First-principles data

## amorphous indium-zinc oxide (1:2 In:Zn), O atom (bonded to 1 In and 2 Zn; to 2 In and 2 Zn without the defect; 2.77 Å from the defect) at an O vacancy holding two H (charge +2; as one H on metal and a hydroxyl; the missing O was bonded to 1 In and 3 Zn; nearest metals Zn at 1.9 Å, Zn at 2.0 Å, In at 2.2 Å, Zn at 2.2 Å and Zn at 2.8 Å)
HSE06 on r²SCAN geometries results
remark: such values missed their lab check; a learned potential made the glass
¹⁷O quadrupole coupling constant (C_Q): 4.97 MHz

## amorphous 1:3:6 indium-gallium-zinc oxide, O atom (bonded to 1 Ga and 2 Zn; 2.68 Å from the defect) at an O vacancy holding one H (charge -1; as H on metal; the missing O was bonded to 4 Zn; nearest metals Zn at 1.6 Å, Zn at 1.8 Å, Zn at 1.8 Å, Zn at 2.3 Å and Zn at 3.1 Å)
LAK on r²SCAN geometries results
remark: such values missed their lab check; a learned potential made the glass; metals trap two of the electrons, and in HSE06 such forms are almost never as stable as charge +1
¹⁷O quadrupole coupling constant (C_Q): 3.32 MHz

## amorphous Ga-Zn oxide (Ga:Zn = 1:2), O atom (bonded to 4 Zn; 3.37 Å from the defect) at an O vacancy with one H 3.9 Å away (charge -1; as H on metal; the missing O was bonded to 4 Zn; the metals nearest to the vacant site are Zn at 1.6 Å, Zn at 1.8 Å, Zn at 1.9 Å, Zn at 2.1 Å and Zn at 2.9 Å)
DFT-r2SCAN results
remark: such values missed their lab check; a learned potential made the glass; it may ionize in a larger cell; metals trap two of the electrons, and in HSE06 such forms are almost never as stable as charge +1
¹⁷O quadrupole coupling constant (C_Q): -2.57 MHz
EFG asymmetry parameter η: 0.07

## amorphous In-Ga-Zn oxide (In:Ga:Zn = 1:3:2), O atom (bonded to 1 In and 2 Ga at 1.81 to 2.17 Å), defect-free, quenched sample 6
HSE06 on r²SCAN geometries results
remark: such values missed their lab check; a learned potential made the glass
¹⁷O quadrupole coupling constant (C_Q): 5.07 MHz

## amorphous Ga-Zn oxide (Ga:Zn = 2:1), O atom (bonded to 3 Ga; 2.97 Å from the defect) at an O vacancy (charge +2; the missing O was bonded to 2 Ga and 1 Zn; nearest metals Ga at 1.8 Å, Zn at 2.3 Å, Ga at 2.4 Å, Ga at 3.1 Å and Ga at 3.1 Å)
LAK on r²SCAN geometries results
remark: such values missed their lab check; a learned potential made the glass
¹⁷O quadrupole coupling constant (C_Q): 5.29 MHz

## amorphous 5:1:3 indium-gallium-zinc oxide, O atom (bonded to 2 In and 2 Zn; 3.72 Å from the defect) at an O vacancy holding one H (charge +1; as H on metal; the missing O was bonded to 2 In and 2 Zn; nearest metals Zn at 1.9 Å, Zn at 2.0 Å, In at 2.2 Å, In at 2.4 Å and Ga at 3.3 Å)
DFT-r2SCAN results
remark: such values missed their lab check; a learned potential made the glass
¹⁷O quadrupole coupling constant (C_Q): -1.69 MHz
EFG asymmetry parameter η: 0.40

## amorphous indium-zinc oxide (2:1 In:Zn), O atom (bonded to 4 In; 2.59 Å from the defect) at an O vacancy (charge 0; the missing O was bonded to 3 In and 1 Zn; nearest metals In at 1.6 Å, Zn at 1.8 Å, In at 2.0 Å, In at 2.9 Å and In at 3.7 Å)
HSE06 on r²SCAN geometries results
remark: such values missed their lab check; a learned potential made the glass; includes a lasting rearrangement of the glass
¹⁷O quadrupole coupling constant (C_Q): 2.73 MHz

## amorphous 1:4:1 indium-gallium-zinc oxide, O atom (bonded to 2 In and 1 Ga at 1.83 to 2.14 Å), quenched sample no. 7, free of defects
DFT-r2SCAN results
remark: such values missed their lab check; a learned potential made the glass
¹⁷O quadrupole coupling constant (C_Q): 5.50 MHz
EFG asymmetry parameter η: 0.47

## InGaZnO4 in the amorphous state, O atom (bonded to 1 In, 1 Ga and 1 Zn; 2.95 Å from the defect) at an O vacancy holding one H (charge -1; as H on metal; the missing O was bonded to 2 Ga and 1 Zn; nearest metals Ga at 1.5 Å, Ga at 1.5 Å, Zn at 2.0 Å, Zn at 3.8 Å and In at 3.8 Å)
LAK on r²SCAN geometries results
remark: such values missed their lab check; a learned potential made the glass; metals trap two of the electrons, and in HSE06 such forms are almost never as stable as charge +1
¹⁷O quadrupole coupling constant (C_Q): 4.98 MHz

## amorphous indium-gallium oxide (1:5 In:Ga), O atom (bonded to 3 Ga; 2.93 Å from the defect) at interstitial H (charge -1; as H on metal; nearest metals Ga at 1.5 Å, In at 2.5 Å, Ga at 2.8 Å, Ga at 2.9 Å and Ga at 3.2 Å)
LAK on r²SCAN geometries results
remark: such values missed their lab check; a learned potential made the glass; usually not the lowest form at this charge
¹⁷O quadrupole coupling constant (C_Q): 3.90 MHz

## amorphous 2:1:2 indium-gallium-zinc oxide, O atom (bonded to 2 In and 1 Ga at 1.82 to 2.18 Å), quenched sample no. 6, free of defects
DFT-r2SCAN results
remark: such values missed their lab check; a learned potential made the glass
¹⁷O quadrupole coupling constant (C_Q): 4.67 MHz
EFG asymmetry parameter η: 0.41

## amorphous gallium-zinc oxide (1:1 Ga:Zn), O atom (bonded to 2 Ga and 1 Zn; 2.11 Å from the defect) at an O vacancy (charge +2; the missing O was bonded to 1 Ga and 3 Zn; nearest metals Ga at 2.1 Å, Zn at 2.7 Å, Zn at 2.8 Å, Zn at 2.9 Å and Ga at 3.2 Å)
HSE06 on r²SCAN geometries results
remark: such values missed their lab check; a learned potential made the glass; includes a lasting rearrangement of the glass
¹⁷O quadrupole coupling constant (C_Q): 4.72 MHz

## amorphous indium-gallium oxide (1:2 In:Ga), O atom (bonded to 1 In and 2 Ga; 3.11 Å from the defect) at an O vacancy (charge 0; the missing O was bonded to 1 In and 2 Ga; nearest metals In at 1.7 Å, Ga at 1.8 Å, Ga at 2.8 Å, Ga at 3.1 Å and In at 3.3 Å)
LAK on r²SCAN geometries results
remark: such values missed their lab check; a learned potential made the glass; includes a lasting rearrangement of the glass
¹⁷O quadrupole coupling constant (C_Q): 4.69 MHz

## amorphous 3:2:1 indium-gallium-zinc oxide, O atom (bonded to 3 In and 1 Ga; to 2 In and 1 Ga without the defect; 2.74 Å from the defect) at interstitial H (charge -1; as H on metal; nearest metals Ga at 1.6 Å, Ga at 2.9 Å, In at 3.0 Å, Zn at 3.5 Å and Ga at 3.5 Å)
LAK on r²SCAN geometries results
remark: such values missed their lab check; a learned potential made the glass; usually not the lowest form at this charge
¹⁷O quadrupole coupling constant (C_Q): 1.42 MHz

## amorphous 2:1:1 indium-gallium-zinc oxide, O atom (bonded to 1 Ga and 2 Zn; 3.41 Å from the defect) at interstitial H (charge +1; as a hydroxyl; nearest metals Zn at 2.6 Å, In at 2.7 Å, In at 3.0 Å, In at 3.0 Å and In at 3.0 Å)
LAK on r²SCAN geometries results
remark: such values missed their lab check; a learned potential made the glass; includes a lasting rearrangement of the glass
¹⁷O quadrupole coupling constant (C_Q): 4.93 MHz

## Ga2O3 in the amorphous state, O atom (bonded to 3 Ga; 2.41 Å from the defect) at interstitial H (charge +1; as a hydroxyl; nearest metals Ga at 2.3 Å, Ga at 2.6 Å, Ga at 2.7 Å, Ga at 2.7 Å and Ga at 2.9 Å)
HSE06 on r²SCAN geometries results
remark: such values missed their lab check; a learned potential made the glass
¹⁷O quadrupole coupling constant (C_Q): 4.56 MHz

## amorphous indium-gallium oxide (2:1 In:Ga), O atom (bonded to 2 In and 1 Ga; 3.68 Å from the defect) at an O vacancy holding two H (charge +2; as one H on metal and a hydroxyl; the missing O was bonded to 2 In and 1 Ga; nearest metals Ga at 1.9 Å, In at 2.2 Å, In at 2.2 Å, In at 3.4 Å and In at 3.7 Å)
LAK on r²SCAN geometries results
remark: such values missed their lab check; a learned potential made the glass
¹⁷O quadrupole coupling constant (C_Q): 5.39 MHz

## amorphous gallium-zinc oxide (5:1 Ga:Zn), O atom (bonded to 2 Ga and 1 Zn; 2.88 Å from the defect) (the lower in coupling of 2 such) at an O vacancy with one H 4.0 Å away (charge +1; as H on metal; the missing O was bonded to 3 Ga; the metals nearest to the vacant site are Ga at 1.7 Å, Ga at 2.1 Å, Ga at 2.4 Å, Ga at 3.0 Å and Ga at 3.4 Å)
LAK on r²SCAN geometries results
remark: such values missed their lab check; a learned potential made the glass; includes a lasting rearrangement of the glass; the sign means little, as η is near 1
¹⁷O quadrupole coupling constant (C_Q): -3.97 MHz

## amorphous gallium-zinc oxide (1:5 Ga:Zn), O atom (bonded to 4 Zn; 3.35 Å from the defect) at an O vacancy with one H 2.1 Å away (charge -1; as H on metal; the missing O was bonded to 1 Ga and 2 Zn; the metals nearest to the vacant site are Ga at 1.4 Å, Zn at 1.7 Å, Zn at 1.7 Å, Zn at 2.9 Å and Ga at 3.2 Å)
LAK on r²SCAN geometries results
remark: such values missed their lab check; a learned potential made the glass; metals trap two of the electrons, and in HSE06 such forms are almost never as stable as charge +1
¹⁷O quadrupole coupling constant (C_Q): -2.58 MHz

## amorphous In2O3, O atom (bonded to 4 In at 2.10 to 2.30 Å), defect-free, quenched sample 6
HSE06 on r²SCAN geometries results
remark: such values missed their lab check; a learned potential made the glass
¹⁷O quadrupole coupling constant (C_Q): 2.65 MHz

## amorphous 3:1:1 indium-gallium-zinc oxide, O atom (bonded to 3 In and 1 Ga at 1.83 to 2.29 Å), quenched sample no. 8, free of defects
DFT-r2SCAN results
remark: such values missed their lab check; a learned potential made the glass
¹⁷O quadrupole coupling constant (C_Q): 2.27 MHz
EFG asymmetry parameter η: 0.68

## amorphous indium-gallium oxide (1:1 In:Ga), O atom (bonded to 2 In and 1 Ga; 2.70 Å from the defect) at an O vacancy (charge 0; the missing O was bonded to 3 In and 1 Ga; nearest metals Ga at 1.6 Å, In at 2.1 Å, In at 2.6 Å, In at 2.6 Å and Ga at 3.6 Å)
HSE06 on r²SCAN geometries results
remark: such values missed their lab check; a learned potential made the glass
¹⁷O quadrupole coupling constant (C_Q): 5.58 MHz

## amorphous indium-zinc oxide (5:1 In:Zn), O atom (bonded to 3 In at 2.05 to 2.18 Å), quenched sample no. 6, free of defects
HSE06 on r²SCAN geometries results
remark: such values missed their lab check; a learned potential made the glass
¹⁷O quadrupole coupling constant (C_Q): 1.97 MHz

## amorphous 10:1:1 indium-gallium-zinc oxide, O atom (bonded to 4 In; 3.29 Å from the defect) at interstitial H (charge +1; as a hydroxyl; nearest metals Zn at 2.5 Å, In at 2.8 Å, In at 2.9 Å, In at 2.9 Å and In at 3.0 Å)
LAK on r²SCAN geometries results
remark: such values missed their lab check; a learned potential made the glass; the sign means little, as η is near 1
¹⁷O quadrupole coupling constant (C_Q): -1.40 MHz